According to r2SCAN, SrRh3Be2 (P6/mmm, hexagonal) has a formation energy of -0.5 eV per atom. According to r2SCAN+U+rVV10, MnHfF6 (Fm-3m, cubic) has a volume of 17 Å³ per atom. According to r2SCAN+rVV10, Cu2CdGeTe4 (I-42m) has a volume of 28 Å³ per atom. At the r2SCAN level, RbKTbNbO5 (P4/nmm, tetragonal) shows a density of 5.16 g/cm³ and an energy above competing phases of 29 meV/atom. At the an optimally tuned hybrid with spin-orbit coupling level, RbTaTeO6 (Imma, orthorhombic) shows a calculated band gap of 4.9 eV. At the r2SCAN level, alpha-Hg2MoO4 (C2/c, monoclinic) shows a density of 8.10 g/cm³, an energy above competing phases of -27 meV/atom and a cohesive energy of 3.92 eV/atom. At the r2SCAN level, SrCO3 (R32, rhombohedral) shows a formation energy of -2.4 eV per atom. Experiment gives SrCO3 (Pnma) a formation enthalpy of -2.5291 eV/atom (298 K). At the r2SCAN level, K2PtAs2 (Cmcm, orthorhombic) shows a density of 4.99 g/cm³ and a cohesive energy of 3.25 eV/atom. According to PBE, Fe2MnSi (P4/mmm, tetragonal) has a calculated band gap of 0.0 eV. According to PBE, ScCoAs (Pnma, orthorhombic) has a magnetic moment of 0.2 μB per atom. According to r2SCAN+U, orthorhombic YMnO3 (Pnma, orthorhombic) (gap: HSE06, wavelength: 589, thickness: 500) has a calculated Kane energy of the transition across the least direct gap of 0.00 eV. At the r2SCAN level, CrVF4 (C2/m) shows a largest atomic moment of 3.10 μB, a magnetisation of 0.00 T and a lead of parallel spins over the best other order of -3 meV per magnetic atom. According to an optimally tuned hybrid, LiBF4 (I4_1/a, tetragonal) has a calculated band gap of 15.3 eV. At the r2SCAN level, RbCuSb2Te4 (Cmcm) shows a volume of 33 Å³ per atom. At the HSE06 level, CsRbTl2F4 (I4/mmm, tetragonal) shows a calculated band gap of 3.7 eV. According to HSE06, SmErCl6 (P-6, hexagonal) (remark: 4f levels left out) has a calculated least direct gap of 5.32 eV.